DFT (PBEsol) predicts that zinc bismuth oxide (ZnBi<sub>2</sub>O<sub>6</sub>) in Pnnm, No. 58 has a mean atomic volume of 13.5 Å3/atom. MACE-MPA-0 (machine-learned potential) predicts that ordered PbZnSe<sub>0.5</sub>Te<sub>1.5</sub> in P-4m2, No. 115 (remark: without LO-TO splitting) has a highest phonon wavenumber at q = 0 (without LO–TO splitting) of 168 cm⁻¹.